## Mn2Ir2Co2GaSi [P-4m2]
GGA-PBEsol results
ΔE_f: -0.37 eV/atom

## P [R-3m], at 6 GPa
r²SCAN+D3(BJ) results
directional harmonic mean hole mass ⟨1/m_h*⟩⁻¹: 0.622 m_e
measured: P (black phosphorus, Cmce) at ambient pressure: hole mass = 0.166 m_e (single crystal, cyclotron mass, field perpendicular to bc plane, 10.4 meV, cyclotron resonance)

## Na2ZnSiSe4 [I-4], under an applied pressure of 4 GPa
r²SCAN results
average volume per atom: 22.6 Å^3/atom

## Fe2In3 [P-3m1]
r²SCAN results
compression modulus: 76 GPa

## V2TiReS8 [Pmm2]
r²SCAN results
density of states N(E) averaged over approximately E_F ± 0.4 eV: 0.198 states/eV per atom
DOS spin polarization near E_F: 51.47 %
largest on-site spin moment: 0.904 μB

## CHN5O3 [Cc]
rVV10 results
compression modulus: 16 GPa

## Au3PSe4 [I-42m]
vdW-DF3-opt1 results
lowest optical-branch frequency at the BZ center (negative for an imaginary mode): -29.44 cm⁻¹

## Ga2Se2Te [I41md], +0.5% biaxial strain parallel to (100)
MS2 results
remark: doubtful
m_e*: 0.41 m_e